Simulation summary

1. amorphous-phase Ga$_{2}$O$_{3}$, O atom (bonded to 3 Ga; to 4 Ga without the defect; 1.97 Å from the defect) at an O vacancy (charge 0; the missing O was bonded to 3 Ga; nearest metals Ga at 2.1 Å, Ga at 2.1 Å, Ga at 2.3 Å, Ga at 3.0 Å and Ga at 3.2 Å): r²SCAN (remark: not checked against measurements; a learned potential made the glass; with the core hole its sign may differ) initial-state O 1s binding-energy shift (relative to its element's mean in the defect-free film) 0.35 eV, initial-state O 1s binding-energy shift (relative to the same atom without the defect) 0.57 eV
2. aqueous Ge(SiH$_{3}$)(OH)$_{2}$-SiH$_{3}$ + OH⁻ reaction (Ge–Si cleavage, SiGe cluster model), 2 extra explicit H2O, [etchant] = 1 M, associative pathway: B3LYP-D4/C-PCM (remark: this method missed its lab check; ωB97M-V's barriers for Ge and SiGe are far above those from measured etch rates) Gibbs energy rise at 25 °C (between the two points that set ωB97M-V's barrier) 71.4 kJ/mol
3. baddeleyite-type hafnium dioxide, Zr-Lu pair (Zr$_\text{Hf}$–Lu$_\text{Hf}$), in the q = -1 charge state: r²SCAN (remark: such values missed their lab check, which had only other elements) initial-state Hf 4f binding-energy shift from the perfect crystal (one atom 2.7 Å from the defect's centre) -0.26 eV, initial-state Hf 4f binding-energy shift from the perfect crystal (one atom 3.1 Å from the defect's centre) -0.29 eV
4. Co(CO)$_{3}$(NO)(ads) on (Al,Co)-terminated CoAl(110) with CO(ads) already present at 4.4 nm⁻², 0.91 nm² surface supercell: r2SCAN+rVV10//rev-vdW-DF2 (remark: the same calculation in rev-vdW-DF2 missed its lab check on clean surfaces; the slab's lower magnetic state isn't used) adsorption energy (negative if bound) -3.18 eV
5. the reaction TaCl* → Ta* + Cl* on Al-terminated Al3Ta(110) precovered with 17.2 Al per nm², 1.4 nm² cell: harmonic transition-state theory on r2SCAN+rVV10//rev-vdW-DF2 (remark: the same calculation in rev-vdW-DF2 missed its lab check on clean surfaces' barriers; the surface itself rearranges; a lower path, on which other bonds change too, may exist) log10 of the forward rate constant in s⁻¹ (200 °C) -3.4, log10 of the forward rate constant in s⁻¹ (300 °C) -0.6, log10 of the forward rate constant in s⁻¹ (400 °C) 1.5
6. monoclinic HfO2(001) on amorphous SiO2, Si atom (bonded to 3 O at 1.61 to 1.65 Å and 1 Si at 2.37 Å; 1.4 Å from the defect's centre; 4.2 Å into the amorphous SiO2 from the interface) at an O vacancy (charge 0; 4.6 Å into the amorphous SiO2 from the interface) in a stack: HSE06 ΔSCF (remark: atoms' shifts narrowly missed their lab check; one small model of the interface; the frozen core made Si's shifts 12% too large in test molecules) core-level Si 2p binding-energy shift (relative to the same atom without the defect) -0.70 eV
7. inward diffusion of O at the Co/Si-terminated CoSi(100) surface, the most weakly bound atom of an adsorbed layer of 10.3 O atoms/nm² (8 per cell), with the others left on the surface, from its most stable site on the surface to that up to 2.15 Å deep: BEEF-vdW + harmonic transition-state theory on rescaled rev-vdW-DF2 geometries and vibrations (remark: not checked against measurements; metastable, as a structure with a displaced host atom lies lower; the highest saddle may be that of a move along the surface; the saddle leads to a state with another adatom moved) log10 of the rate constant in s⁻¹ (200 °C) -2.9, log10 of the rate constant in s⁻¹ (300 °C) -0.1, log10 of the rate constant in s⁻¹ (400 °C) 1.9
8. TiSi (Pnma), Rh migration by the vacancy mechanism, on Ti's site, paired with a vacancy of Ti, axes b < c < a: PBEsol on r2SCAN geometries (remark: not checked against measurements; activation energies built on it missed their lab check) migration barrier (along [010]) 3.28 eV, upper bound on the migration barrier (in all three dimensions) 3.75 eV, top of the highest hop in which the guest moves (above the lowest guest-vacancy pair) 2.01 eV
9. a single Ag adatom on Au(111): RPBE (remark: the same calculation in r2SCAN+rVV10 missed its lab check on barriers) hopping diffusion barrier in the easiest direction 0.074 eV
10. intermediate in the aqueous cleavage of the Si-N bond of Si(OH)$_{3}$-N(CH$_{3}$)SiH$_{3}$ (a cluster model of SiCN) by HF with H$_{3}$O⁺, 3 further explicit waters, etchant at 1 mol/L, its parts already together, associative path; at this point: adduct: ωB97M-V/SMD//B3LYP-D4 Si-N Wiberg bond order (bond to the leaving group) 0.41, intrinsic atomic orbital charge on the central Si 1.90 e, intrinsic atomic orbital charge on the leaving N -0.78 e, Si-F Wiberg bond order (new bond) 0.52
11. pristine W(110) surface, reaction W(CO)5* → W(CO)4* + CO* (further dissociation; following W(CO)6 → W(CO)5* + CO*; the grafted W is bonded to four W of the surface), surface cell area 1.13 nm²: RPBE//r2SCAN+rVV10 (remark: not checked against measurements) activation barrier (largest rise from a minimum to a saddle) 0.15 eV, reverse barrier 0.05 eV
12. interstitial Cl in amorphous In-Ga-Zn oxide (In:Ga:Zn = 3:2:1): HISS (remark: a learned potential made the glass; not checked against measurements; a lower hop is often missed; one hop doesn't show how mobile it is) standard deviation over sites of the lowest single-hop barrier (charge -1, Cl moves to another place) 0.65 eV
13. bare Ta(110) substrate, ordered monolayer of the alkyne C12H5F17 (R-C≡CH → RCC* + ½ H2, R = 1H,1H,2H,2H-perfluorodecyl): r2SCAN+rVV10 on rev-vdW-DF2 geometries (remark: this kind of calculation missed its lab check) packing density with the lowest energy per molecule (out of 2.61, 3.26 and 3.72) 3.26 molecules/nm²
14. gaseous La(NCO)3⁻, doublet, anion of: tris(isocyanato)lanthanum: ωB97X-D3(BJ) zero-point energy 1.022 eV
15. amorphous In-Ga oxide (In:Ga = 1:2), O atom (bonded to 1 In and 2 Ga; 3.10 Å from the defect) at interstitial H (charge -1; as a hydroxyl; nearest metals Ga at 2.5 Å, In at 2.7 Å, Ga at 2.8 Å, Ga at 3.0 Å and In at 3.1 Å): LAK on r2SCAN geometries (remark: such values missed their lab check; a learned potential made the glass; metals trap two of the electrons, and in HSE06 such forms are almost never as stable as charge +1) quadrupole coupling C_Q of ¹⁷O 4.19 MHz
16. a Ga vacancy with added 3 H near the interface of SiO2 on the polar faces of GaN, 3.3 Å into the GaN from interface 1, the Ga face, (0001), of GaN against SiO2: HISS (remark: one site in one model; a broken-symmetry spin state; not checked against measurements) binding energy (positive if bound) relative to 3 free H atoms (charge +1 before and after) 13.92 eV